DFT results

orthorhombic HfSe5 [Cmcm, #63] by r²SCAN+rVV10 → reflectance (450 nm) 41 %, reflectance (550 nm) 46 %, reflectance (633 nm) 47 %, reflectance (650 nm) 45 %
Cr2CoNi9 [P4/mmm] by r2SCAN meta-GGA → reflectance (450 nm) 64 %, reflectance (550 nm) 61 %, reflectance (633 nm) 64 %, reflectance (650 nm) 65 %
tetragonal RuFe2ScC [P4/mmm, #123] by r2SCAN meta-GGA → reflectance (450 nm) 42 %, reflectance (550 nm) 46 %, reflectance (633 nm) 53 %, reflectance (650 nm) 53 %
tetragonal Ga2Pt2Sr [I4/mmm, #139] by r2SCAN meta-GGA → reflectance (450 nm) 46 %, reflectance (550 nm) 61 %, reflectance (633 nm) 69 %, reflectance (650 nm) 70 %
monoclinic BiSn2Mg8 [C2/m, #12] by r2SCAN meta-GGA → reflectance (450 nm) 71 %, reflectance (550 nm) 70 %, reflectance (633 nm) 71 %, reflectance (650 nm) 70 %
eta-Zn2Ti4N by r2SCAN meta-GGA → reflectance (450 nm) 57 %, reflectance (550 nm) 54 %, reflectance (633 nm) 50 %, reflectance (650 nm) 51 %
Sc3Sn4 [Cmcm] by r2SCAN meta-GGA → reflectance (450 nm) 50 %, reflectance (550 nm) 49 %, reflectance (633 nm) 50 %, reflectance (650 nm) 50 %
monoclinic In3Ag2La [C2/m, #12] by r2SCAN meta-GGA → reflectance (450 nm) 58 %, reflectance (550 nm) 62 %, reflectance (633 nm) 65 %, reflectance (650 nm) 65 %
tetragonal Al2Cu2Pt2TiSc [P-4m2, #115] by r2SCAN meta-GGA → reflectance (450 nm) 42 %, reflectance (550 nm) 47 %, reflectance (633 nm) 51 %, reflectance (650 nm) 53 %
Sc3Pd3Zn2 [P63/mcm] by r2SCAN meta-GGA → reflectance (450 nm) 42 %, reflectance (550 nm) 56 %, reflectance (633 nm) 63 %, reflectance (650 nm) 65 %
Th2OsPt3Si4 [P-4m2] by r2SCAN meta-GGA → reflectance (450 nm) 47 %, reflectance (550 nm) 51 %, reflectance (633 nm) 50 %, reflectance (650 nm) 50 %
orthorhombic Sc3PSe2 [Immm, #71] by r2SCAN meta-GGA → reflectance (450 nm) 25 %, reflectance (550 nm) 19 %, reflectance (633 nm) 19 %, reflectance (650 nm) 20 %